DFT results

According to DFT (PBEsol), Mn3Ge (I4/mmm) has an E_f of -0.16 eV per atom.
At the mBEEF level, Ti₅Pd₂ (I4/mmm) (remark: doubtful: it includes the strain energy of another functional's geometry) shows an E_f of -0.30 eV per atom.
At the DFT (r2SCAN) level, AuPd4NiSn2 (Amm2) (remark: doubtful: it includes the strain energy of another functional's geometry) shows an E_f of -0.30 eV per atom.
At the MS-B86bl level, In2Al2P3Sb (R3m) (remark: doubtful: it includes the strain energy of another functional's geometry) shows an E_f of -0.28 eV per atom.
According to MACE-MPA-0 (machine-learned potential), La₄PbAsTe₂ (P2/m) has an E_f of -1.39 eV per atom.
According to TPSS, Mg₄Sn₃GeP₈ (P1) (remark: doubtful: it includes the strain energy of another functional's geometry) has an E_f of -0.36 eV per atom.
According to DFT (LDA), TaNb2Se6H3 (Cc) (remark: doubtful: it includes the strain energy of another functional's geometry) has an E_f of -0.87 eV per atom.
At the RPA@r²SCAN level, HfTe₂ (P6₃mc) shows an E_f of -0.92 eV per atom.